First-principles data

* ferberite (FeWO4) (P2/c), gap: HSE06, wavelength: 589, thickness: 500: r2SCAN+U with independent particles and HSE06's gap, where absorption reaches 1 per μm (remark: by direct transitions alone, 0.24 eV above the indirect gap) photon energy at which absorption reaches 1 per μm 2.45 eV
* C26H22O2N6S16 (P-1, No. 2), gap: HSE06, wavelength: 589, thickness: 500: r2SCAN with independent particles and HSE06's gap, where absorption reaches 1 per μm (remark: by direct transitions alone, 1.86 eV above the indirect gap) photon energy at which absorption reaches 1 per μm 2.84 eV
* chalcopyrite InLiSe2, gap: G0W0, wavelength: 589, thickness: 500: r2SCAN with independent particles and G0W0's gap, where absorption reaches 1 per μm photon energy at which absorption reaches 1 per μm 3.17 eV
* ScNaGeS4 (C2/m, No. 12), gap: G0W0, wavelength: 589, thickness: 500: r2SCAN with independent particles and G0W0's gap, where absorption reaches 1 per μm (remark: by direct transitions alone, 0.09 eV above the indirect gap) photon energy at which absorption reaches 1 per μm 3.64 eV